Calculated properties

Task: estimate the DFT-HSE06 result for Na3CuHg2Ge2S8 in C2.
Answer: average distance from Na to its 4 nearest neighbors 2.669 Å and average distance from Cu to its 4 nearest neighbors 2.409 Å

Task: estimate the DFT-PBEsol result for Na2CaBr4 in C2/m.
Answer: average distance from Na to its 4 nearest neighbors 2.898 Å

Task: estimate the DFT-PBEsol result for ordered Na0.25Li0.75S in C222.
Answer: average distance from Na to its 4 nearest neighbors 2.710 Å